Calculated properties

Within DD-r²SCANH, a neutral O vacancy in POF (space group P21) (36-atom cell) is found to have a calculated widest gap near the Fermi level of 6.247 eV and a calculated gap between filled and empty levels of 6.247 eV.
Within rev-vdW-DF2, Sn at the Bi position (site 1 of 2) in rhombohedral barium bismuth oxide (1 in every 6 substituted) (remark: doubtful: it includes the strain energy of another functional's geometry) is found to have a substitution energy of -1.19 eV.
HfMoO5 (space group Pm) was studied in DFT-LDA, where its volume equals 12.3 Å³/atom.
Within GGA-PBEsol, Zr substituting for Ti (next to 4 Co, 4 Mo and 6 Ti) in Ti4MoCo3 (space group P4/mmm) (1 in 16) is found to have a substitution energy of 0.56 eV.
Within PBEsol+SOC, a neutral Cl-on-Tl antisite defect in TlO3Cl (space group R3m) (cell size N_atoms = 35) is found to have a net spin moment of the cell of 1.99 μB, a largest spin moment on one atom of 0.471 μB and a largest orbital moment on one atom, in size of 0.017 μB.
Within r²SCAN, Pb at the P position (site 1 of 3) in SrP2 (space group P21/c) (1 in every 24 substituted) is found to have a lattice constant a of 6.200 Å, a lattice constant b of 12.02 Å, a lattice constant c of 7.556 Å, a mean distance from the doped site to its 2 nearest neighbours of 2.621 Å and a change in volume per atom of 2.264 %.
A neutral Ca-on-Sb antisite defect (3-fold site) in CaSb3 (space group C2/m) (cell size N_atoms = 32) was studied in r²SCAN, where its density of states within about 0.4 eV of the Fermi level equals 0.223 states/eV per atom.
A (10-10) film of Y3CuAl5 (film thickness ~12 Å, plane indexed on the ordered lattice, La replacing the outermost Y atoms) was studied in GGA-PBEsol, where its work function equals 2.87 eV.
Within HSE, Co2GaGe2(0001) surface (space group P-3m1) (18.9 Å thick film) is found to have a calculated band gap of 0.00 eV.
Within GGA-PBEsol, a (100) film of TiVAl2 (approximately 8 Å in thickness, {110}-oriented in the parent tetragonal frame, indium in place of the outermost aluminum) (remark: doubtful) is found to have a spin polarisation near the Fermi level of -4.13 %.
The (11-20) surface of Hf2CN4 (space group P-3m1) (5.3 Å film) was studied in HSE, where its surface energy equals 1.41 J/m2.
A neutral Nb self-interstitial in LiBa5Nb4O15 (space group R-3m) (25-atom supercell, referenced to the pure elements) was studied in r²SCAN+rVV10, where its defect formation energy equals 3.46 eV.
TaRh4Al5(110) surface (space group P4/mmm) (8.3 Å thick film) was studied in r²SCAN, where its mean distance to the nearest neighbour equals 2.537 Å, its distance between the film's outermost nuclei equals 6.478 Å and its shortest distance between two atoms equals 2.474 Å.
Sn2SbAsSTe4 (space group C2/m) was studied in MACE-MPA-0 (machine-learned potential) (remark: doubtful: it includes the strain energy of another functional's geometry), where its energy of formation equals -0.20 eV/atom.
Within r²SCAN, CoCuInBi(110) surface (space group Pmc21) (12.9 Å thick film) is found to have a density of states within about 0.2 eV of the Fermi level of 0.706 states/eV per atom.
Au at the Pt position in Ti6PtSn (space group Pm-3) (1 in every 4 substituted) was studied in BEEF-vdW, where its density of states within about 0.4 eV of the Fermi level equals 1.215 states/eV per atom.